Computed values

Task: estimate the GGA-PBEsol result for the Co_{Si} defect in orthorhombic MgSiN2 (1 out of 8).
Answer: total spin moment per cell 3 Bohr magnetons and maximum atom-resolved spin moment 1.829 Bohr magnetons

Q: What does GGA-PBEsol give for the P_{S} defect in NaCNS (Pnma) (1 out of 8)?
A: The total spin moment per cell is 1 Bohr magnetons and the maximum atom-resolved spin moment is 0.185 Bohr magnetons.